Computed values

HSE06 on r2SCAN geometries predicts that an O atom (bonded to 2 In, 1 Ga and 1 Zn; 2.63 Å from the defect) at interstitial H (charge +1; as a hydroxyl; nearest metals Ga at 2.4 Å, In at 2.5 Å, In at 2.5 Å, Zn at 2.7 Å and Ga at 2.9 Å) in amorphous multicomponent oxide with In, Ga and Zn cations in a mole ratio of 1:3:2 (remark: such values missed their lab check; a learned potential made the glass) has a NQCC C_Q for ¹⁷O of -2.81 MHz.
r2SCAN predicts that an O atom (bonded to 4 Zn; 2.67 Å from the defect) at an O vacancy (charge +2; the missing O was bonded to 4 Zn; nearest metals Zn at 2.1 Å, Zn at 2.4 Å, Zn at 2.5 Å, Zn at 2.5 Å and Zn at 3.0 Å) in amorphous gallium-zinc oxide (1:5 Ga:Zn) (remark: such values missed their lab check; a learned potential made the glass) has a NQCC C_Q for ¹⁷O of -2.67 MHz and a quadrupolar asymmetry parameter η$_Q$ of 0.84.
HSE06 + one-dimensional multiphonon theory predicts that a vacancy of F in CaF2 [Fm-3m] (net spin 0 μB at charge +1 and 1 μB at charge 0) (remark: from an extrapolated curve; near or past the s-wave limit, so it only shows fast capture; such values missed their lab check badly, and real capture can be far faster) has a direct nonradiative multiphonon electron capture cross section at T = 300 K, initial charge state +1 of 2.9e-12 cm², a direct nonradiative multiphonon electron capture cross section at T = 150 K, initial charge state +1 of 6.7e-12 cm², a direct nonradiative multiphonon electron capture cross section at T = 450 K, initial charge state +1 of 1.7e-12 cm², an electron capture coefficient C$_n$ at 300 K by direct multiphonon capture, initial charge state +1 of 4.5e-05 cm³/s and a local Arrhenius activation energy of the electron-capture cross-section σ$_n$ at about 300 K, trap charge +1 before capture of -0.03 eV.
ωB97M-V//ωB97X-D3(BJ) predicts that the prereaction complex for the ligand exchange SiBr$_4$(g) + Al(C$_2$H$_5$)$_3$(g) → SiBr$_3$CH$_2$CH$_3$(g) + Al(C$_2$H$_5$)$_2$Br(g) (singlet) (remark: not checked against measurements) has a relative enthalpy at 298 K (vs. separated reactants) of -27.0 kJ/mol.